SrNiSn (#14)
functional: r2SCAN meta-GGA
net spin moment: 0.0 μB per atom

CdTeI (#12)
functional: r2SCAN+rVV10
net spin moment: 0.0 μB per atom

Sr3Hf2O7 (#68)
functional: PBE0
net spin moment: 0.0 μB per atom

ordered Cd0.5Zn0.5Te0.75Se0.25 (#5)
functional: HSE06 hybrid DFT
net spin moment: 0.0 μB per atom

Sc2ZrCo (Pnma)
functional: GGA-PBEsol
net spin moment: 0.0 μB per atom

CuGeSiP3 (#9)
functional: r2SCAN+rVV10
net spin moment: 0.0 μB per atom

LuOBr (P4/nmm)
functional: rev-vdW-DF2
net spin moment: 0.0 μB per atom

Ge2Sb2Se5 (#164)
functional: r2SCANh
net spin moment: 0.0 μB per atom